* MoF6 adsorbed on Mo(110) already carrying 14.3 Al adatoms per square nanometre, slab cell with a surface area of 1.12 nm²: rev-vdW-DF2 (remark: an adsorbed state may be short-lived) nearest surface Al distance from adsorbate F 1.76 Å, longest molybdenum-fluorine bond length in the adsorbate 2.35 Å